Calculated properties

DFT-LDA run on WCrSi4(100) surface (space group C2/m), 15.3 Å film (remark: doubtful) finished: calculated band gap Eg = 0.00 eV
HSE06@PBE run on HfSSe (space group P3m1), nanosheet, 2 layers finished: calculated band gap Eg = 1.46 eV
GGA-PBE run on Fe3Co2Pd (space group P4/mmm) finished: calculated band gap Eg = 0.00 eV
GGA-PBEsol run on CaLaCd2, (110)-oriented slab, about 11 Å thick finished: calculated band gap Eg = 0.00 eV
HSE06@PBE run on chalcopyrite ZnSiP2(110) surface (space group I-42d), 3.8 Å film finished: calculated band gap Eg = 2.29 eV; vs expt.: bulk ZnSiP2 (I-42d): band gap 2.08 eV (300 K, pseudodirect, reflectance spectra)
PBE+rVV10L run on Si-III finished: calculated band gap Eg = 0.00 eV; vs expt.: band gap 0.03 eV (BC8, direct)
r²SCAN run on InGaAl2P4(010) surface (space group Cm), 3.9 Å film finished: calculated band gap Eg = 2.34 eV
HSEsol run on Ge3SnSi2N8 (space group C2) finished: calculated band gap Eg = 3.33 eV
HSE06@PBE run on Mg2SnSiO6 (space group Cc) finished: calculated band gap Eg = 4.42 eV
GGA-PBE run on Au5Ag(110) surface (space group C2/m), 8.2 Å film finished: calculated band gap Eg = 0.00 eV
HSE06@PBE run on ZrSn3S8 (space group P2/m) finished: calculated band gap Eg = 1.50 eV
r²SCAN+rVV10 run on PtNiSi2(100) surface (space group Pmn21), 5.2 Å film finished: calculated band gap Eg = 0.00 eV